Formula	Space group	Case	Method	Remark	Net spin on the atom (in its Voronoi cell) [electrons]
4H-SiC	-	P–Ti defect pair (PC–TiSi), 4H polytype, charge 0, spin 1/2, on the quasi-cubic site of C and the quasi-cubic site of Si, about Cs symmetry, nucleus: Si with 3 C at 1.86 to 1.87 Å and 1 P at 2.15 Å, 3.76 Å from the atom with the most spin, mean of 2 alike	PBEsol on HSE06 geometries	not fully relaxed	0.015
monoclinic HfO2	No. 14	Te on the O site (TeO), charge -1, spin 1/2, on the O site with 3 Hf at a mean 2.08 Å, about C1 symmetry, nucleus: Hf with 6 O at 2.10 to 2.24 Å and 1 Te at 2.58 Å, with the most spin	r²SCAN on HSE06 geometries	-	0.331